When Cd5ZnS3Se3 in P3m1 is calculated with Stillinger-Weber (force field) (remark: without LO-TO splitting), the top zone-centre optical mode is 437 cm⁻¹.

We ran PBE on Co2Cu2AlGaAs2 in Pm (-1.2% biaxial strain in the (100) plane) and found that its maximum first-shell bond length around gallium is 2.894 Å and its (100) out-of-plane strain is 1.498 %.

We ran PET-MAD-S 1.6 (machine-learned potential) on SrCd2As2 in P-3m1 (+3% uniaxial strain along [1-100]) (remark: without LO-TO splitting) and found that its top zone-centre optical mode is 159 cm⁻¹.

We ran r2SCAN on BaPtP in P213 and found that its mean atomic volume is 23.6 Å3/atom.

When CuHg3 in I4/mmm is calculated with PBE, the density of states within about 0.2 eV of the Fermi energy is 0.323 states/eV per atom and the average Fermi velocity is 10.20 10⁵ m/s.

When CaNi2 (Fd-3m) is measured, a = 7.239 Å (MgCu2 type, X-ray diffraction). We ran PBEsol on C15 CaNi2 in Fd-3m and found that its unit-cell edge length a is 7.071 Å, its density is 5.918 g/cc and its average nearest-neighbor distance is 2.644 Å.

When Nb2CN in P4/mmm (+0.5% biaxial strain in the (001) plane) is calculated with optB88-vdW, the density of states within about 0.2 eV of the Fermi energy is 0.448 states/eV per atom and the average Fermi velocity is 7.780 10⁵ m/s.

When Ti2Ag in I4/mmm (+3% uniaxial strain along [110]) is calculated with PET-OMat-S (machine-learned potential), the lowest zone-center optical phonon frequency (negative if imaginary) is 117.2 cm⁻¹.

We ran PBE on divanadium nitride (V2N) in P-3m1 (on the lattice of Ta2N) and found that its average nearest-neighbor distance is 2.079 Å and its average distance from the V site to its 3 nearest neighbors is 2.079 Å.

When Ta2CGe in R-3m is calculated with PET-MAD-S 1.6 (machine-learned potential), the c44 is 53.06 GPa, the Poisson's ratio (Voigt–Reuss–Hill average) is 0.324, the longitudinal wave velocity of the polycrystalline aggregate is 4.404 km/s, the shear sound speed (polycrystalline) is 2.245 km/s and the Debye temperature from elastic constants is 309.0 K.

When a sheet of ZnWO4 is calculated with HSE06@PBE, the electron affinity χ is 3.40 eV.

We ran HSE06@PBE on tetragonal strontium molybdate(VI) (+3% uniaxial strain along [001]) and found that its calculated electronic band gap is 5.55 eV.